Calculated properties

Within rVV10, LaBr2 (R3m) (-1.2% biaxial strain in the (0001) plane) (remark: without LO-TO splitting) is found to have a top zone-centre optical mode of 182 cm^-1.
Within DFT (PBEsol), Zn₂SnSeS₃ (Cm, No. 8) is found to have a vL (polycrystal) of 3.947 km s⁻¹, a transverse sound velocity vt of the polycrystalline aggregate of 2.277 km s⁻¹ and a θD from the mean sound velocity of 266.2 K.
Within SCAN+rVV10, LiNbSe₃ (R3c, No. 161) is found to have an E_form of -0.88 eV atom⁻¹.
AlB2-type HfB2 (P6/mmm) (+1% uniaxial strain along [1-100]) was studied in r2SCAN meta-GGA, where its softest optical mode frequency at q = 0 (negative if unstable) equals 439.1 cm^-1.
Within MS-PBEl, W₂Ta₂Si₇Ge (I4mm, No. 107) is found to have a V/N of 14.1 Å³ per atom.
Within r2SCAN meta-GGA, SrAlGa₄ (P6/mmm, No. 191) (lattice fixed to that of SrMgGa₄) is found to have a ρλ along the c-axis of 25.87 10⁻¹⁶ Ω m².
Within DFT (PBEsol), Sr4YSc7O16 (Pm) (at 2 GPa) is found to have a softest optical mode frequency at q = 0 (negative if unstable) of 90.35 cm^-1, an ε∞ (isotropic average) of 4.551 and an orientationally averaged refractive index in the long-wavelength limit of 2.133.
Ti₃WNi₂ (P4/mmm, No. 123) was studied in MACE-MPA-0 (machine-learned potential), where its C44 equals 46.98 GPa, its Poisson's ratio (Voigt–Reuss–Hill average) equals 0.362, its vL (polycrystal) equals 5.032 km s⁻¹, its transverse sound velocity vt of the polycrystalline aggregate equals 2.339 km s⁻¹ and its θD from the mean sound velocity equals 322.3 K.
PtAg (P6̄m2, No. 187) was studied in DFT (PBEsol), where its V/N equals 15.6 Å³ per atom.
Na₂WOCl₅ (I4mm, No. 107) was studied in r2SCAN meta-GGA (remark: without LO-TO splitting), where its top zone-centre optical mode equals 979 cm^-1.
Measurements on BaS3 (P-421m) find a density of 3.94 g/cm³. BaS₃ (Aea2, No. 41) was studied in r2SCAN meta-GGA, where its a equals 7.044 Å, its unit cell dimension b equals 8.632 Å, its unit-cell edge length c equals 7.529 Å, its density ρ equals 3.388 g/cm^3, its average nearest-neighbor distance equals 2.343 Å and its minimum distance from Ba to its nearest neighbors equals 3.137 Å.
ZnIn2SnO6 (R3) was studied in LDA (VWN), where its calculated band gap equals 1.21 eV.